With r2SCAN-L, we obtain for Sb substituting for Se (site 3 of 5) in Hf2Pt2Se5Te3 [Pm] (1 in 10) (remark: doubtful: it includes the strain energy of another functional's geometry) an energy of substitution of 1.8 eV.
Calculations on a substitutional lithium impurity at the gallium site (site 2 of 2) in Ag12Ga3Sn [P4/mmm] (site fraction 1/6) with GGA-PBEsol yield an energy of substitution of -0.6 eV.
With MACE-MPA-0 (machine-learned potential), we obtain for a substitutional cobalt impurity at the rhodium site in Ir3Rh2 [I4/mmm] (site fraction 1/10) an energy of substitution of 0.2 eV.
With MACE-MPA-0 (machine-learned potential), we obtain for Ca substituting for Sr in Sr2Cu3InSn4 [C222] (1 in 6) an energy of substitution of 0.3 eV.
Calculations on N substituting for O in LiH2OCl [Pmma] (1 in 8) with r2SCAN+rVV10 yield an energy of substitution of 4.4 eV.
With r2SCAN meta-GGA, we obtain for a substitutional strontium impurity at the lanthanum site (next to 4 Al and 4 Mg) in MgLa3Al2 [P-3m1] (site fraction 1/18) an energy of substitution of 0.5 eV.
With r2SCAN meta-GGA, we obtain for a substitutional selenium impurity at the boron site (site 1 of 4) in Fe5NiB6 [Amm2] (site fraction 1/18) (remark: doubtful: the cell isn't fully relaxed) an energy of substitution of 5.0 eV.
Calculations on a substitutional bismuth impurity at the tin site in SnGe5Se5Te [P3m1] (site fraction 1/4) with DFT-LDA (remark: doubtful: it includes the strain energy of another functional's geometry) yield an energy of substitution of 0.7 eV.
Calculations on a substitutional bromine impurity at the sulfur site in AsS [C2/m] (site fraction 1/24) with r2SCAN+D3(BJ) yield an energy of substitution of 1.2 eV.
Calculations on a substitutional cadmium impurity at the tantalum site in trirutile MgTa2O6 (site fraction 1/8) with DFT-LDA (remark: doubtful: it includes the strain energy of another functional's geometry) yield an energy of substitution of 12.2 eV.
With PET-OMat-S (machine-learned potential), we obtain for a substitutional palladium impurity at the iridium site (next to 3 Co and 9 Ir) in Ir3Co [C2/m] (site fraction 1/27) an energy of substitution of 0.4 eV.
With SevenNet-l3i5 (machine-learned potential), we obtain for a substitutional bromine impurity at the selenium site (next to 3 Cr and 1 In) in InCr4CoSe8 [I-4m2] (site fraction 1/16) an energy of substitution of 0.2 eV.
Calculations on a substitutional antimony impurity at the cobalt site in A15 V3Co (site fraction 1/8) with HSE06 hybrid DFT yield an energy of substitution of 0.6 eV.
Calculations on a substitutional indium impurity at the copper site in chalcopyrite CuAlSe2 (site fraction 1/10) with r2SCAN meta-GGA yield an energy of substitution of 1.7 eV.
Calculations on a substitutional manganese impurity at the nickel site in ε-Ni3N (site fraction 1/18) with r2SCAN+rVV10 (remark: doubtful: it includes the strain energy of another functional's geometry) yield an energy of substitution of -0.7 eV.
With HSE06 hybrid DFT, we obtain for a substitutional yttrium impurity at the lanthanum site in LaNi2O4 [C2/c] (site fraction 1/4) (remark: doubtful: the cells may be in different spin or electronic states, so their differences needn't come from the stated change) an energy of substitution of -0.7 eV.